a TiSb2 contact to 3C-SiC(001) was studied in DFT-r2SCAN, where its interface energy equals 1.95 J/m².

Within r²SCAN+rVV10, Zr(10-11) (P63/mmc) on an YPO4(110) (I41/amd) substrate is found to have a shortest distance across of 2.18 Å and an interface dipole of 0.41 eV.

Within r²SCAN+rVV10, PbFI on WSe2 is found to have a binding energy of 12.84 meV/Å², a spacing of 3.689 Å and an interface dipole of -0.074 eV.

Within r²SCAN with hybrid band edges, the a-Si2Ta2O9/Ge heterojunction (remark: a learned potential made the glass; this method failed its lab check) is found to have an electron barrier of 1.93 eV and a hole barrier of 4.209 eV.

Within r²SCAN with HSE06 band edges, a film of largely disordered IrTi on a-Al2O3, with 4.5 interfacial O atoms per nm² (remark: a learned potential made the glass; doubtful) is found to have a hole barrier of 3.971 eV.

Within r²SCAN+rVV10 with HSE06 band edges, monolayer MoSe2 stacked on monolayer SiH is found to have an electron barrier from the lower sheet into the upper of -1.171 eV.

Fe3Zr on amorphous ZrO2 was studied in DFT-r2SCAN (remark: a learned potential made the glass), where its work function of the parted electrode equals 3.457 eV and its unrelaxed work of separation equals 3.429 J/m².

Within r²SCAN+rVV10, Ag(110) (Fm-3m) on a Bi2Al4O9(100) (Pbam) substrate (remark: this method failed a lab check: work of separation) is found to have a work of separation of 0.85 J/m².

the epitaxial Y2O3/Si(111) heterojunction was studied in r²SCAN with dielectric-dependent hybrid r²SCAN band edges (remark: this method failed its lab check), where its hole barrier equals 3.87 eV and its photoemission threshold equals 2.80 eV.

AlAs0.25P0.75/In0.3125Al0.6875P on In0.3125Al0.6875P(001) was studied in HSE06 + spin-orbit coupling, where its electron barrier from the first layer into the second equals 0.209 eV, its hole barrier from the first layer into the second equals 0.006 eV, its calculated first layer's gap equals 1.971 eV and its calculated second layer's gap equals 2.186 eV.

Within DFT-r2SCAN, a Nb4N5 contact to Ge(111) is found to have an interface energy of 1.69 J/m².

Within r²SCAN with HSE06 band edges, a PdCu3 contact to ZnO(0001) (remark: this method failed its lab check) is found to have an electron barrier of 0.50 eV and a hole barrier of 2.00 eV.

Within r²SCAN+rVV10, Cr(110) on LaScO3(100) (orthorhombic perovskite structure) (remark: this method failed a lab check: a work of adhesion's change between two substrates) is found to have a work of separation of 2.12 J/m², a work of adhesion (at most twice the metal's surface energy) of 2.12 J/m² and a contact angle of 109 degrees.

Within HSE06 + spin-orbit coupling, Hg0.0625Cd0.9375S/Hg0.5Zn0.5Se on InP(110) is found to have an electron barrier from the first layer into the second of -0.354 eV, a hole barrier from the first layer into the second of -0.753 eV, a calculated first layer's gap of 1.957 eV and a calculated second layer's gap of 0.850 eV.

Mo3Os on F-terminated diamond(110) was studied in DFT-r2SCAN, where its interface energy equals -1.34 J/m².

a Sm contact to 4H-SiC(000-1) was studied in DFT-r2SCAN, where its interface energy equals 0.97 J/m².

P-3m1 Ca(OH)2(0001) on Fm-3m Cu(100) was studied in r²SCAN+rVV10 (remark: an idealized interface; this method failed its lab check), where its inverse interface capacitance with frozen ions equals -0.4 m²/F and its added equivalent oxide thickness with frozen ions equals -0.1 Å.

Within r²SCAN+rVV10, Li(110) on TiSi2(010) (C49 structure) is found to have a spacing of 1.98 Å.

Al2O3(0001) (R-3c) with a PdAs2(111) (Pa-3) overlayer was studied in r²SCAN+rVV10 with HSE06 band edges (remark: this method failed a lab check: a barrier's change between two metals on one substrate), where its electron barrier equals 4.78 eV and its hole barrier equals 3.42 eV.

Within r²SCAN+rVV10, Fm-3m BaF2(111) on P4/mbm RbAlF4(001) is found to have a work of separation of 0.14 J/m², a shortest distance across of 2.83 Å and an interface dipole of 0.50 eV.

the a-Al2Hf2O7/GaAs heterojunction was studied in dielectric-dependent PBE0 (remark: a learned potential made the glass; this method failed its lab check), where its calculated insulator gap equals 6.642 eV.

Within r²SCAN+rVV10, F-43m GaAs(100) on P4mm PbTiO3(100) is found to have a work of separation of 1.21 J/m², a shortest distance across of 1.88 Å and an interface dipole of 0.58 eV.

crystalline Hf3V on amorphous Al2O3 with 4.5 O/nm² between them was studied in DFT-r2SCAN (remark: a learned potential made the glass), where its work function of the parted electrode equals 3.766 eV and its unrelaxed work of separation equals 3.376 J/m².

Within DFT-r2SCAN, a ZrBi contact to 6H-SiC(0001) is found to have an interface energy of 1.54 J/m².

HfGeTe4(010) (Cmc21) with a Pt(110) (Fm-3m) overlayer was studied in r²SCAN+rVV10 with HSE06 band edges (remark: this method failed a lab check: a barrier's change between two metals on one substrate), where its electron barrier equals 0.30 eV and its hole barrier equals 0.35 eV.

Within r²SCAN+rVV10, Zr(0001) (P63/mmc) on a LaCrO3(110) (Pnma) substrate (remark: this method failed a lab check: work of separation) is found to have a work of separation of 2.72 J/m².

the CdS/HgxMg1−xSe (x = 0.125) interface (substrate: InP(001)) was studied in HSE06 + spin-orbit coupling, where its electron barrier from the first layer into the second equals 0.615 eV, its hole barrier from the first layer into the second equals -0.076 eV, its calculated first layer's gap equals 2.092 eV and its calculated second layer's gap equals 2.630 eV.

Within DFT-r2SCAN, a Ti2N contact to GaN(0001) is found to have an interface energy of 0.38 J/m².

CuAl2(110) (I4/mcm) on a TaGe2(0001) (P6222) substrate was studied in r²SCAN+rVV10, where its work of separation equals 2.87 J/m², its shortest distance across equals 2.64 Å and its contact potential equals 0.07 eV.

the a-TmO1.29N0.14/Ge heterojunction was studied in dielectric-dependent PBE0 (remark: a learned potential made the glass; this method failed its lab check; 4f levels left out), where its calculated insulator gap equals 4.379 eV.

Within r²SCAN+rVV10, BaMoO4(001) (I41/a) on a La2Si2O7(001) (P21/c) substrate is found to have a work of separation of 1.02 J/m², a shortest distance across of 2.22 Å and an interface dipole of -0.16 eV.

Within HSE06 + spin-orbit coupling, the HgxMg1−xS (x = 0.5)/GaAs1−xPx (x = 0.5) interface (substrate: Ge(110)) (remark: this method failed a lab check: barrier for electrons) is found to have an electron barrier from the first layer into the second of 0.771 eV.